r2SCAN run on Sr₃PtAl₃Ge₂ (space group P-62m) finished: density of states at the Fermi energy = 0.38 per eV per atom
r²SCAN+rVV10 run on RbIn2UBr8 (space group P2/m) finished: density of states at the Fermi energy = 0.35 per eV per atom
r2SCAN run on Y₃CSe₂ (space group Immm) finished: density of states at the Fermi energy = 0.28 per eV per atom
r2SCAN run on Y₅RuAu₂ (space group Pbam) finished: density of states at the Fermi energy = 0.72 per eV per atom